PET-OMat-S (machine-learned potential) run on chromium hafnium titanium nitride Cr2HfTiN4 in P2/m, #10 finished: lowest optical phonon at the zone centre (negative if imaginary) = -121.4 cm⁻¹
PBEsol run on iron cobalt boride FeCoB2 in P2_1/m, #11, (010) in-plane biaxial strain of +2.4% finished: magnetic moment = 0.00 μB per atom
PBE run on tantalum niobium nitride TaNb2N3 in C2/m, #12, under 7.5 GPa pressure finished: lattice constant a = 5.410 Å, lattice constant b = 9.243 Å, lattice constant c = 5.365 Å, density = 10.70 g/cm³, mean distance to the nearest neighbour = 2.168 Å, shortest distance from N to its first shell of neighbours = 2.148 Å
r2SCAN run on titanium molybdenum nitride TiMoN2 in P-6, #174, (0001) in-plane biaxial strain of +1.6%, no out-of-plane cell relaxation finished: density of states within about 0.4 eV of the Fermi level = 0.293 states/eV per atom, energy relative to the unstrained cell = 11.05 meV/atom, mean in-plane stress, positive in tension = 10.61 GPa